First-principles data

Mo₄TaNb in Cmm2 by HSE06 hybrid DFT → ΔE_f -0.07 eV/atom
AlGaP₂ in Pmc2₁ by r2SCAN meta-GGA → ΔE_f -0.63 eV/atom